Calculated properties

## InAlMgO4 (space group R3m)
GGA-PBEsol results
remark: doubtful: it includes the strain energy of another functional's geometry
ΔE_f: -2.50 eV atom⁻¹

## Hg2ZnS3 (space group P3m1)
MS2 results
remark: doubtful: it includes the strain energy of another functional's geometry
ΔE_f: -0.34 eV atom⁻¹